Calculated properties

According to DFT (PBEsol), the (101) surface of orthorhombic Cr2P [Pnma, no. 62] has a surface formation energy of 2.23 J/m^2.
At the r2SCAN meta-GGA level, the (100) surface of orthorhombic TaMn2Fe6 [Imm2, no. 44] shows a surface formation energy of 2.43 J/m^2.
At the r2SCAN meta-GGA level, the (121) surface of orthorhombic perovskite SrHfO3 [Pnma, no. 62] shows a surface formation energy of 1.43 J/m^2.
According to r2SCAN meta-GGA, the (101) surface of tetragonal Li3Be2(PO4)F4 [I-4, no. 82] (remark: may be polar) has a surface formation energy of 0.69 J/m^2.